First-principles data

Q: What does PET-MAD-S 1.6 (machine-learned potential) give for cubic Ca₃AsBr₃ (#221)?
A: The cell volume per atom is 29.7 A^3/atom.

Task: estimate the PET-OMat-S (machine-learned potential) result for tetragonal AgTl (#123) (remark: doubtful: it relaxed to a cell whose proportions differ from the given one's by over 8%).
Answer: cell volume per atom 23.8 A^3/atom

Task: estimate the PET-OMAD-S (machine-learned potential) result for GaAlAsSb (R3m) (+2.4% biaxial strain in the (0001) plane, other dimensions held) (remark: without LO-TO splitting).
Answer: maximum zone-center phonon frequency (no LO-TO splitting) 337 cm-1

Q: What does GGA-PBE give for ZrSi3O8 (C2)?
A: The electron effective mass m* is 0.72 m_0.